Simulation summary

Formula; Symmetry; Theory; Bulk modulus [GPa]
tetragonal Lu₂Pd₄ZnSn; I4₁/amd; PBE; 112
hexagonal GdCuSn; P6₃mc; r2SCAN; 82
orthorhombic BaTb₂O₄; Pnma; r2SCAN+rVV10; 128
cubic Nd₃Pt₃Sb₄; I4̄3d; r2SCAN+rVV10; 89